Simulation summary

When C26H34Ag2N10O6 (No. 2) is calculated with r2SCAN+rVV10, the electron band mass is 7.50 m_0.

We ran r2SCAN+rVV10 on C6H8Ag5N3O11S2 (C2/m) and found that its electron band mass is 8.10 m_0.